DFT results

Calculations on BaSrH3I [C2/m] with PET-OMat-S (machine-learned potential) yield a Hill shear modulus of 15.57 GPa, an E<sub>VRH</sub> of 39.63 GPa, a Poisson's ratio ν<sub>H</sub> in the Hill approximation of 0.273, a speed of sound (longitudinal, polycrystalline) of 3.352 km/s, a transverse acoustic velocity v<sub>T</sub> in polycrystalline form of 1.873 km/s and a Debye temperature from elastic constants of 221.1 K.
With r2SCAN, we obtain for Ga4B2PSb5 [P3m1] a wavenumber of the lowest-lying optical phonon at the Brillouin zone centre (negative if imaginary) of 35.65 cm⁻¹.
With MACE-MPA-0 (machine-learned potential), we obtain for Cu2SO [Fmmm] (remark: doubtful: the cell and its end members may not have kept one structure) a formation energy referenced to the P42/mmc phases of CuO and CuS of 71.50 meV atom⁻¹.
Calculations on Ba1 Bi2 La1 Ni2 [P-3m1, trigonal] with r2SCAN yield a wavenumber of the lowest-lying optical phonon at the Brillouin zone centre (negative if imaginary) of 43.40 cm⁻¹.